Simulation summary

When Sb₃TeS (P2/c, No. 13) (m/n superlattice, m = 2, n = 2) is calculated with DFT-r2SCAN, the volumetric mass density is 5.802 g/cc, the average distance from each atom to its closest neighbor is 2.796 angstrom, the unit cell dimension a is 10.45 angstrom, the b-axis length is 8.359 angstrom, the lattice constant c is 7.159 angstrom and the β angle of the conventional unit cell is 106.0 deg.
When ordered Zr₀.₅Ti₀.₅SeS (Cm, No. 8) (m/n superlattice, m = 1, n = 1) is calculated with r2SCAN+D3(BJ), the volumetric mass density is 4.474 g/cc, the average distance from each atom to its closest neighbor is 2.500 angstrom, the unit cell dimension a is 13.42 angstrom, the b-axis length is 3.607 angstrom, the lattice constant c is 6.248 angstrom and the β angle of the conventional unit cell is 117.6 deg.
We ran DFT-r2SCAN on ordered Nb₃Te₀.₅S₀.₅ (P-3, No. 147) (m/n superlattice, m = 3, n = 3) and found that its volumetric mass density is 8.625 g/cc, its average distance from each atom to its closest neighbor is 2.651 angstrom, its unit cell dimension a is 7.311 angstrom, its lattice constant c is 8.947 angstrom, its average distance from Te to its 12 nearest neighbors is 2.924 angstrom and its average distance from S to its 12 nearest neighbors is 2.855 angstrom.
When HfPdRuCu (P4/mmm) (1 + 1 superlattice) is calculated with DFT-r2SCAN, the volumetric mass density is 12.56 g/cc, the average distance from each atom to its closest neighbor is 2.696 angstrom, the unit cell dimension a is 4.006 angstrom, the lattice constant c is 7.404 angstrom, the average distance from Ru to its 12 nearest neighbors is 2.734 angstrom and the average distance from Pd to its 12 nearest neighbors is 2.792 angstrom.
We ran DFT-r2SCAN on ordered Sc₀.₅In₀.₅N (Pmn2₁, No. 31) (m/n superlattice, m = 2, n = 2) and found that its volumetric mass density is 5.174 g/cc, its average distance from each atom to its closest neighbor is 2.117 angstrom, its unit cell dimension a is 3.508 angstrom, its b-axis length is 6.952 angstrom, its lattice constant c is 4.943 angstrom and its average distance from In to its 4 nearest neighbors is 2.172 angstrom.
When ordered NbZr₀.₅Ti₀.₅Si₂ (Pm, No. 6) is calculated with DFT-r2SCAN, the volumetric mass density is 5.772 g/cc, the average distance from each atom to its closest neighbor is 2.517 angstrom, the unit cell dimension a is 5.101 angstrom, the b-axis length is 3.723 angstrom, the lattice constant c is 6.625 angstrom and the β angle of the conventional unit cell is 90.70 deg.
When InYN (P3m1, No. 156) (m/n superlattice, m = 4, n = 4) is calculated with DFT-r2SCAN, the volumetric mass density is 6.411 g/cc, the average distance from each atom to its closest neighbor is 2.398 angstrom, the unit cell dimension a is 3.459 angstrom, the lattice constant c is 21.78 angstrom, the average distance from In to its 3 nearest neighbors is 2.407 angstrom and the average distance from Y to its 3 nearest neighbors is 2.403 angstrom.
When Ga₂Al₂N₂PAs (Cm, No. 8) (m/n superlattice, m = 2, n = 2) is calculated with DFT-r2SCAN, the volumetric mass density is 4.361 g/cc, the average distance from each atom to its closest neighbor is 2.075 angstrom, the unit cell dimension a is 9.956 angstrom, the b-axis length is 7.089 angstrom, the lattice constant c is 7.064 angstrom and the β angle of the conventional unit cell is 90.05 deg.
We ran DFT-r2SCAN on Au₂Cd₄Pd (P-4m2, No. 115) and found that its volumetric mass density is 11.25 g/cc, its average distance from each atom to its closest neighbor is 2.866 angstrom, its unit cell dimension a is 4.044 angstrom, its lattice constant c is 8.572 angstrom and its average distance from Cd to its 8 nearest neighbors is 2.909 angstrom.
We ran DFT-r2SCAN on Nb₃Ti₃Si₂ (P2₁/m, No. 11) (m/n superlattice, m = 2, n = 2) and found that its volumetric mass density is 6.162 g/cc, its average distance from each atom to its closest neighbor is 2.670 angstrom, its unit cell dimension a is 5.280 angstrom, its b-axis length is 5.382 angstrom, its lattice constant c is 9.076 angstrom and its β angle of the conventional unit cell is 90.10 deg.
We ran DFT-PBEsol on PdPtFe₂Ge₂ (P4mm, No. 99) and found that its volumetric mass density is 11.33 g/cc, its average distance from each atom to its closest neighbor is 2.430 angstrom, its unit cell dimension a is 3.606 angstrom, its lattice constant c is 6.296 angstrom and its average distance from Ge to its 9 nearest neighbors is 2.513 angstrom.
We ran DFT-r2SCAN on ordered Mg₀.₅Cd₀.₅Te₀.₅Se₀.₅ (P4/mmm, No. 123) (m/n superlattice, m = 1, n = 1) and found that its volumetric mass density is 5.775 g/cc, its average distance from each atom to its closest neighbor is 2.898 angstrom, its unit cell dimension a is 4.127 angstrom, its lattice constant c is 5.797 angstrom, its average distance from Te to its 6 nearest neighbors is 2.911 angstrom and its average distance from Se to its 6 nearest neighbors is 2.911 angstrom.
When ordered Hf₀.₅Zr₀.₅Nb₂N (P4mm, No. 99) (m/n superlattice, m = 1, n = 1) is calculated with DFT-r2SCAN, the volumetric mass density is 9.119 g/cc, the average distance from each atom to its closest neighbor is 2.323 angstrom, the unit cell dimension a is 3.297 angstrom, the lattice constant c is 11.21 angstrom, the average distance from Hf to its 5 nearest neighbors is 2.299 angstrom and the average distance from Zr to its 5 nearest neighbors is 2.310 angstrom.
When ordered LaTa₀.₅Nb₀.₅O₄ (Cm, No. 8) (m/n superlattice, m = 1, n = 1) is calculated with DFT-r2SCAN, the volumetric mass density is 6.874 g/cc, the average distance from each atom to its closest neighbor is 2.020 angstrom, the unit cell dimension a is 14.69 angstrom, the b-axis length is 3.951 angstrom, the lattice constant c is 5.659 angstrom and the β angle of the conventional unit cell is 90.15 deg.
When NiCuAg₂ (Cmm2, No. 35) (m/n superlattice, m = 2, n = 2) is calculated with DFT-PBEsol, the volumetric mass density is 10.21 g/cc, the average distance from each atom to its closest neighbor is 2.540 angstrom, the unit cell dimension a is 5.613 angstrom, the b-axis length is 14.27 angstrom, the lattice constant c is 5.487 angstrom and the average distance from Cu to its 11 nearest neighbors is 2.611 angstrom.
We ran r2SCAN+D3(BJ) on ordered Ta₀.₅Nb₀.₅PtSe₃Te (P3m1, No. 156) (m/n superlattice, m = 1, n = 1) and found that its volumetric mass density is 8.263 g/cc, its average distance from each atom to its closest neighbor is 2.586 angstrom, its unit cell dimension a is 3.652 angstrom, its lattice constant c is 24.23 angstrom, its average distance from Ta to its 6 nearest neighbors is 2.703 angstrom and its average distance from Nb to its 6 nearest neighbors is 2.711 angstrom.
When Al₃Ni₂CoPtRu (R3m, No. 160) (m/n superlattice, m = 2, n = 2) is calculated with DFT-PBEsol, the volumetric mass density is 9.214 g/cc, the average distance from each atom to its closest neighbor is 2.485 angstrom, the unit cell dimension a is 4.122 angstrom, the lattice constant c is 40.68 angstrom, the average distance from Ru to its 8 nearest neighbors is 2.518 angstrom and the average distance from Pt to its 8 nearest neighbors is 2.544 angstrom.
Measurements on NaSbSe2 (β, NaCl type, high-temperature modification, Fm-3m) find a density of 4.73 g/cm³ (X-ray density). We ran DFT-r2SCAN on NaSbSe₂ (R-3m, No. 166) and found that its volumetric mass density is 4.863 g/cc, its average distance from each atom to its closest neighbor is 2.926 angstrom, its unit cell dimension a is 4.122 angstrom, its lattice constant c is 21.07 angstrom and its average distance from Sb to its 6 nearest neighbors is 2.894 angstrom.
When ordered NaSr₀.₅Ca₀.₅Sb (P-4m2, No. 115) (m/n superlattice, m = 4, n = 4) is calculated with DFT-HSE06, the volumetric mass density is 3.277 g/cc, the average distance from each atom to its closest neighbor is 3.244 angstrom, the unit cell dimension a is 5.308 angstrom, the lattice constant c is 30.02 angstrom, the average distance from Ca to its 4 nearest neighbors is 3.218 angstrom and the average distance from Sr to its 4 nearest neighbors is 3.283 angstrom.
We ran DFT-PBEsol on MoFePt2 (P4/mmm) and found that its volumetric mass density is 15.90 g/cc, its average distance from each atom to its closest neighbor is 2.685 angstrom, its unit cell dimension a is 2.707 angstrom, its lattice constant c is 7.727 angstrom and its average distance from Mo to its 12 nearest neighbors is 2.744 angstrom.
We ran DFT-HSE06 on Cs2PdBiSb (Amm2) (1 + 1 superlattice) and found that its volumetric mass density is 5.652 g/cc, its average distance from each atom to its closest neighbor is 3.102 angstrom, its unit cell dimension a is 6.938 angstrom, its b-axis length is 7.802 angstrom, its lattice constant c is 15.26 angstrom and its average distance from Sb to its 3 nearest neighbors is 2.698 angstrom.
When MoNbCN (P-6m2, No. 187) (m/n superlattice, m = 4, n = 4) is calculated with DFT-r2SCAN, the volumetric mass density is 8.288 g/cc, the average distance from each atom to its closest neighbor is 2.208 angstrom, the unit cell dimension a is 2.949 angstrom, the lattice constant c is 22.86 angstrom, the average distance from N to its 6 nearest neighbors is 2.220 angstrom and the average distance from C to its 6 nearest neighbors is 2.226 angstrom.
When BaLiCuO2 (P-4m2) (2 + 2 superlattice) is calculated with DFT-HSE06, the volumetric mass density is 4.899 g/cc, the average distance from each atom to its closest neighbor is 1.978 angstrom, the unit cell dimension a is 5.687 angstrom, the lattice constant c is 10.05 angstrom, the average distance from Cu to its 2 nearest neighbors is 1.836 angstrom and the average distance from Li to its 2 nearest neighbors is 1.811 angstrom.
We ran DFT-r2SCAN on ordered Os₄Al₀.₅Ga₀.₅ (P4/n, No. 85) (m/n superlattice, m = 2, n = 2) and found that its volumetric mass density is 19.04 g/cc, its average distance from each atom to its closest neighbor is 2.674 angstrom, its unit cell dimension a is 6.071 angstrom, its lattice constant c is 7.660 angstrom, its average distance from Al to its 12 nearest neighbors is 2.718 angstrom and its average distance from Ga to its 12 nearest neighbors is 2.724 angstrom.